DFT results

crystal, symmetry, system, functional, remark, result
wurtzite AlN, P63mc, "C on N's site next to Sc on Al's site, charge +3", DFT (r2SCAN), such values missed their lab check; an unsure alignment, "N 1s XPS binding energy shift from the pristine host (initial-state approximation, one atom 2.4 Å away from the defect center) 3.73 eV; N 1s XPS binding energy shift from the pristine host (initial-state approximation, one atom 2.7 Å away from the defect center) 1.14 eV; initial-state ΔE_B(N 1s), defective minus perfect crystal, for a single atom 2.9 Å from the defect centre (lower signed value of 2 site types there) 1.03 eV; N 1s BE shift vs. defect-free bulk in the initial-state approximation (single atom 2.9 Å from the defect centre, higher-valued of 2 environments at this distance) 1.38 eV; N 1s XPS binding energy shift from the pristine host (initial-state approximation, one atom 3.0 Å away from the defect center) 1.01 eV; N 1s XPS binding energy shift from the pristine host (initial-state approximation, one atom 3.1 Å away from the defect center) 1.12 eV"
GaN, -, "Ca_Ga-Gaᵢ complex, charge 0", DFT (r2SCAN), such values missed their lab check, "N 1s XPS binding energy shift from the pristine host (initial-state approximation, one atom 3.7 Å away from the defect center) -1.04 eV; N 1s XPS binding energy shift from the pristine host (initial-state approximation, one atom 4.6 Å away from the defect center) -0.36 eV"